1. elemental silicon (Si), substitutional platinum atom, charge +1, spin 1/2, about C3v symmetry, nucleus: Si with 4 Si at 2.35 to 2.37 Å, 7.79 Å from the atom with the most spin, mean of 3 alike: HSE06 (remark: the isotropic part lacks core polarization) A_iso(²⁹Si) -9.27 MHz, ²⁹Si anisotropic HFCC A_aniso (A∥ = A_iso + 2A_aniso) -2.06 MHz
2. 4H-carborundum, fluorine substitutional on carbon, 4H polytype, charge +2, spin 1/2, on the quasi-cubic site of C, about Cs symmetry, nucleus: Si with 4 C at 1.87 to 1.91 Å, 2.88 Å from the atom with the most spin, mean of 2 alike: PBEsol on HSE06 geometries (remark: this charge is never the stable one; rough, as it's sensitive to the k-mesh; the isotropic part lacks core polarization) A_iso(²⁹Si) -30.0 MHz, ²⁹Si anisotropic HFCC A_aniso (A∥ = A_iso + 2A_aniso) -1.07 MHz
3. beta-trisilicon tetranitride, aluminum-carbon pair (Al_Si–C_N), charge +1, spin 1/2, on the N site with 3 Si at a mean 1.73 Å, about C1 symmetry, nucleus: Si with 3 N at 1.71 to 1.73 Å and 1 C at 1.93 Å, 1.93 Å from the atom with the most spin, the higher in isotropic coupling's size of 2 such: PBEsol on HSE06 geometries (remark: the isotropic part lacks core polarization) A_iso(²⁹Si) 16.2 MHz, ²⁹Si anisotropic HFCC A_aniso (A∥ = A_iso + 2A_aniso) -1.55 MHz